| crystal | space group | case | functional | remark | initial-state Se 3d core-level shift (CLS) in binding energy vs. pristine bulk, mean over 2 atoms 1.2 Å from the defect centre [eV] | initial-state Zn 2p core-level shift (CLS) in binding energy vs. pristine bulk, mean over 2 atoms 2.6 Å from the defect centre [eV] | initial-state Zn 2p core-level shift (CLS) in binding energy vs. pristine bulk, mean over 2 atoms 3.0 Å from the defect centre [eV] | initial-state Se 3d core-level shift (CLS) in binding energy vs. pristine bulk, mean over 2 atoms 3.8 Å from the defect centre [eV] | initial-state Se 3d core-level shift (CLS) in binding energy vs. pristine bulk, mean over 2 atoms 4.1 Å from the defect centre [eV] | mean Se 3d BE shift vs. defect-free bulk in the initial-state approximation (2 atoms 4.2 Å from the defect centre, lower-valued of 2 groups at this distance) [eV] |
|---|---|---|---|---|---|---|---|---|---|---|
| zinc-blende ZnSe | F-43m | interstitial Se, charge 0 | r2SCAN meta-GGA | such values missed their lab check, which had only other elements | -0.17 | -0.09 | 0.01 | 0.00 | -0.14 | -0.08 |